DFT results

| Compound | Space group | Case | Theory | Remark | ²⁹Si HFC Axx (principal value of smallest magnitude) [MHz] | ²⁹Si A-tensor principal component of second-largest magnitude [MHz] | Largest-magnitude principal component of A(²⁹Si) [MHz] |
|---|---|---|---|---|---|---|---|
| 4H-SiC | P63mc | interstitial Rh, 4H polytype, charge +1, spin 1, about C3v symmetry, nucleus: Si with 4 C at 1.86 to 1.95 Å and 1 Rh at 2.57 Å, 2.57 Å from the atom with the most spin, mean of 3 alike | HSE06 | the ground state is unsure; the isotropic part lacks core polarization | -10.1 | -12.0 | -13.0 |
| hexagonal La2O3 | P-3m1, No. 164 | pair made of N substituting for O and Si substituting for La, charge +1, spin 1/2, on the O site with 6 La at a mean 2.73 Å, about Cs symmetry, nucleus: Si with 4 O at 1.65 to 1.68 Å, part of the defect, 3.62 Å from the atom with the most spin | HSE06 | this charge is never the stable one; the isotropic part lacks core polarization | 0.13 | 1.18 | 1.27 |